Computed values

tetragonal aluminium sulfide (temperature: 300) was studied in Boltzmann equation in the hybrid HSE06, where its directionally averaged HSE06 κ$_{L}$ at 300 K equals 6.19 W/m-K, its phonon thermal conductivity κ$_{ph}$ in the direction where it is lowest, from the Boltzmann equation with HSE06 at 300 K equals 6.11 W/m-K, its highest-to-lowest directional ratio of lattice thermal conductivity κ$_{l}$ at 300 K obtained by solving the BTE with HSE06 equals 1.02, its average frequency-normalised phonon broadening at 300 K at the HSE06 level equals 1.5 % and its coherence (tunnelling) conductivity normalised to total κ$_{L}$ at 300 K (HSE06 + BTE) equals 9.93 %. Within Boltzmann equation in the hybrid HSE06, chalcopyrite copper aluminum disulfide (temperature: 300) is found to have a directionally averaged HSE06 κ$_{L}$ at 300 K of 6.1 W/m-K, a phonon thermal conductivity κ$_{ph}$ in the direction where it is lowest, from the Boltzmann equation with HSE06 at 300 K of 6.05 W/m-K, a highest-to-lowest directional ratio of lattice thermal conductivity κ$_{l}$ at 300 K obtained by solving the BTE with HSE06 of 1.01, a mean relative phonon linewidth at 300 K (BTE, HSE06) of 2.58 % and a coherence (tunnelling) conductivity normalised to total κ$_{L}$ at 300 K (HSE06 + BTE) of 2.21 %. Within Boltzmann equation in the hybrid HSE06, ZnGa2GeN4 in I-42m (temperature: 300) is found to have a directionally averaged HSE06 κ$_{L}$ at 300 K of 90.2 W/m-K, a phonon thermal conductivity κ$_{ph}$ in the direction where it is lowest, from the Boltzmann equation with HSE06 at 300 K of 88.89 W/m-K, a highest-to-lowest directional ratio of lattice thermal conductivity κ$_{l}$ at 300 K obtained by solving the BTE with HSE06 of 1.04, a mean relative phonon linewidth at 300 K (BTE, HSE06) of 0.39 % and a coherence (tunnelling) conductivity normalised to total κ$_{L}$ at 300 K (HSE06 + BTE) of 0.20 %. Within Boltzmann equation in the hybrid HSE06, ZnSc$_{2}$S$_{4}$ in Fd-3m (temperature: 300) is found to have a directionally averaged HSE06 κ$_{L}$ at 300 K of 9 W/m-K, a phonon thermal conductivity κ$_{ph}$ in the direction where it is lowest, from the Boltzmann equation with HSE06 at 300 K of 9.04 W/m-K, a highest-to-lowest directional ratio of lattice thermal conductivity κ$_{l}$ at 300 K obtained by solving the BTE with HSE06 of 1.00, a mean relative phonon linewidth at 300 K (BTE, HSE06) of 1.52 % and a coherence (tunnelling) conductivity normalised to total κ$_{L}$ at 300 K (HSE06 + BTE) of 3.73 %. Within Boltzmann equation in the hybrid HSE06, A-lanthana (temperature: 300) is found to have a directionally averaged HSE06 κ$_{L}$ at 300 K of 3.3 W/m-K, a phonon thermal conductivity κ$_{ph}$ in the direction where it is lowest, from the Boltzmann equation with HSE06 at 300 K of 3.08 W/m-K, a highest-to-lowest directional ratio of lattice thermal conductivity κ$_{l}$ at 300 K obtained by solving the BTE with HSE06 of 1.09, a mean relative phonon linewidth at 300 K (BTE, HSE06) of 4.71 % and a coherence (tunnelling) conductivity normalised to total κ$_{L}$ at 300 K (HSE06 + BTE) of 9.25 %. GaSi$_{2}$P in R3m (temperature: 300) was studied in Boltzmann equation in the hybrid HSE06, where its directionally averaged HSE06 κ$_{L}$ at 300 K equals 66.2 W/m-K, its phonon thermal conductivity κ$_{ph}$ in the direction where it is lowest, from the Boltzmann equation with HSE06 at 300 K equals 58.21 W/m-K, its highest-to-lowest directional ratio of lattice thermal conductivity κ$_{l}$ at 300 K obtained by solving the BTE with HSE06 equals 1.20, its mean relative phonon linewidth at 300 K (BTE, HSE06) equals 0.47 % and its coherence (tunnelling) conductivity normalised to total κ$_{L}$ at 300 K (HSE06 + BTE) equals 0.20 %.